Sc6Ge2PTe3 in C2/m, (010) surface, 11.8 Å film by r2SCAN → workfunction 3.99 eV